Calculated properties

We ran PBE on WMoGeSi3 (P4mm, tetragonal) and found that its DOS within ~0.2 eV of EF is 0.092 states/eV per atom. When YHg (Pm-3m, cubic) is calculated with vdW-DF-cx, the DOS within ~0.2 eV of EF is 1.178 states/eV per atom and the average Fermi velocity is 3.081 10⁵ m/s. We ran PBE on MnN (Fm-3m, cubic) (remark: not the ground state) and found that its DOS within ~0.2 eV of EF is 0.599 states/eV per atom, its average Fermi velocity is 5.117 10⁵ m/s, its degree of spin polarisation around EF is -20.40 % and its largest atomic spin magnetic moment is 2.464 μ_B. Experimentally, MnN (θ, tetragonally distorted rocksalt, I4/mmm) has an ordered moment of 3.3 μB (for Mn, 298 K, neutron powder diffraction). When TaNbN2 (Cm, monoclinic) is calculated with PBE (remark: doubtful), the DOS within ~0.2 eV of EF is 0.064 states/eV per atom.